1. hexagonal MoP (P-6m2), Cl bound to the P vacancy, Cl neighboring 6 Mo and 2 P, vacancy creation included, reference states: Cl2(g) for added Cl, elemental phosphorus for removed P: RPBE on rescaled r²SCAN geometries (remark: not checked against measurements) E_sol (no ZPE) 3.45 eV, heat of solution with the ZPE correction calculated in r2SCAN 3.48 eV